Computed values

Formula & System & Method & Remark & Result \\
\hline
OH(a) → H(a) + O(a) dissociation step on the Hf/N-terminated HfN(100) facet & - & optB88-vdW//rev-vdW-DF2 & the same calculation in rev-vdW-DF2 missed its lab check; the barrier may be too low, as DFT didn't follow the whole path & E$_{TS}$ − E$_{IS}$, with the adsorbed reactant as initial state 1.49 eV \\
reaction Pt(CH3)3(Cp)* → Pt(CH3)2(Cp)* + CH3* on Si-terminated PtSi(011) (axes b < a < c) precovered with 5.7 I per nm² & 1.58 nm² cell & r2SCAN+rVV10//rev-vdW-DF2 & the same calculation in rev-vdW-DF2 missed its lab check on clean surfaces' barriers; the surface itself rearranges & E$_{TS}$ − E$_{IS}$, with the adsorbed reactant as initial state 1.18 eV; apparent activation energy relative to the gas-phase reactant 0.66 eV \\
surface reaction CH$_3$N(CH$_3$)NH_ads → CH$_3$N(CH$_2$)NH_ads + H_ads on single-crystal Pt(111) & - & r2SCAN+rVV10//rev-vdW-DF2 & the same calculation in rev-vdW-DF2 missed its lab check; the barrier may be too low, as DFT didn't follow the whole path & E$_{TS}$ − E$_{IS}$, with the adsorbed reactant as initial state 1.15 eV \\
HCHO(ads) → HCO(ads) + H(ads) on Ru(0001) with 2.9 nm⁻² of preadsorbed trimethylenemethane & 1.02 nm² cell, tmm: trimethylenemethane & rev-vdW-DF2 & this method missed its lab check on clean surfaces' barriers & E$_{TS}$ − E$_{IS}$, with the adsorbed reactant as initial state 0.19 eV; ΔE$_a$,app (covered − clean), with gas-phase reference states 0.37 eV \\
reaction SiH3N(CH3)2* → N(CH3)2* + SiH3* on Si-terminated MnP-type RhSi(011) (axes b < a < c) precovered with 3.8 PF3 per nm² & 1.58 nm² cell & optB88-vdW//rev-vdW-DF2 & the same calculation in rev-vdW-DF2 missed its lab check on clean surfaces' barriers; the layer rearranges into a higher form than its reference, and a lower one may exist; an adsorbed state may be short-lived; it may split as it lands; the barrier may be far too high, as the path may not begin at the reactant's lowest pose; only an estimate, as no saddle converged & E$_{TS}$ − E$_{IS}$, with the adsorbed reactant as initial state 0.41 eV \\
the reaction AlCpCl2* → AlCl2* + (Cp)* on Al/Co-terminated CoAl(110) & - & optB88-vdW//rev-vdW-DF2 & the same calculation in rev-vdW-DF2 missed its lab check; an adsorbate's ring lies on the surface, and has nearly left its metal & E$_{TS}$ − E$_{IS}$, with the adsorbed reactant as initial state 0.59 eV \\
AlH(CH$_3$)$_2$Cl(ads) → Al(CH$_3$)$_2$Cl(ads) + H(ads) on Al-terminated NiAl(100) & - & optB88-vdW//rev-vdW-DF2 & the same calculation in rev-vdW-DF2 missed its lab check; a bond is so stretched that an adsorbate may be little more than its pieces & E$_{TS}$ − E$_{IS}$, with the adsorbed reactant as initial state 0.76 eV \\
decomposition of SiH$_3$Cl* to SiH$_2$Cl* + H* over Co/Si-terminated CoSi(100) in the presence of coadsorbed CO (3.4 nm⁻²) & 1.17 nm² cell & optB88-vdW//rev-vdW-DF2 & the same calculation in rev-vdW-DF2 missed its lab check on clean surfaces' barriers; it may split as it lands & E$_{TS}$ − E$_{IS}$, with the adsorbed reactant as initial state 0.36 eV \\
the reaction Al(CH3)3F* → Al(CH3)3* + F* on Al-terminated Al3Ta(110) precovered with 8.6 C per nm² & 1.4 nm² cell & r2SCAN+rVV10//rev-vdW-DF2 & the same calculation in rev-vdW-DF2 missed its lab check on clean surfaces' barriers; the surface itself rearranges; the layer rearranges into a lower form than its reference; the layer has a lower arrangement that the search missed; counts from the reactant's rearranged layer; may include a further rebuilding of the surface; further bonds break past the saddle & E$_{TS}$ − E$_{IS}$, with the adsorbed reactant as initial state 1.16 eV \\
the reaction CCHCHCHCO* → CHCHCHC* + CO* on Rh(100) & - & r2SCAN+rVV10//rev-vdW-DF2 & the same calculation in rev-vdW-DF2 missed its lab check & E$_{TS}$ − E$_{IS}$, with the adsorbed reactant as initial state 0.44 eV \\
the reaction SiHCl3* → SiHCl2* + Cl* on Si-terminated CoSi2(111) precovered with 3.4 (EtCp) per nm² & 1.49 nm² cell & rev-vdW-DF2 & this method missed its lab check on clean surfaces' barriers; the layer has a lower arrangement that the search missed; the barrier may be too high, as the path starts above the reactants' lowest state; the barrier may be too low, as DFT didn't follow the whole path & E$_{TS}$ − E$_{IS}$, with the adsorbed reactant as initial state 1.87 eV; apparent activation energy relative to the gas-phase reactant 1.46 eV \\
the reaction Ir(MeCp)(cod)* → Ir(cyclo[C(CH2)CHCHCHCH])(cod)* + H* on Ir(211) precovered with 7.7 CO per nm² & 1.82 nm² cell, cod: 1,5-cyclooctadiene & optB88-vdW//rev-vdW-DF2 & the same calculation in rev-vdW-DF2 missed its lab check on clean surfaces' barriers & E$_{TS}$ − E$_{IS}$, with the adsorbed reactant as initial state 0.51 eV \\